Mo self-diffusion along the Σ11 (332)[1-10] symmetric tilt grain boundary in bcc Mo was studied in DFT (PBEsol) (remark: the same calculation in r2SCAN missed its lab check), where its activation energy Q for diffusion parallel to [1-10], incl. any defect formation equals 3.01 eV, its activation energy Q for diffusion parallel to [11-3], incl. any defect formation equals 2.70 eV and its minimum activation energy over directions, referenced to bulk diffusion equals -1.52 eV.

GB self-diffusion in fcc-Al along the Σ9(221)[1-10] STGB was studied in DFT (r2SCAN) (remark: this method missed its lab check), where its activation energy Q for diffusion parallel to [1-10], incl. any defect formation equals 0.88 eV, its activation energy Q for diffusion parallel to [11-4], incl. any defect formation equals 0.88 eV and its minimum activation energy over directions, referenced to bulk diffusion equals -0.63 eV.

Within DFT (r2SCAN), Σ5 (310)[001] STGB self-diffusion in fcc Au (remark: this method missed its lab check; may depend on the cell's width) is found to have an activation energy Q for diffusion parallel to [1-30], incl. any defect formation of 0.52 eV and a minimum activation energy over directions, referenced to bulk diffusion of -0.51 eV.

Within DFT (PBEsol), lattice diffusion of Mn in Cu (remark: the same calculation in r2SCAN missed its lab check) is found to have an activation energy for diffusion (including any defect formation energy) of 2.03 eV.